First-principles data

## orthorhombic MnNiSi
r2SCAN meta-GGA results
formation energy: -0.5 eV/atom

## YZrNi₂Si₂ (P2₁/m)
r2SCAN meta-GGA results
formation energy: -0.9 eV/atom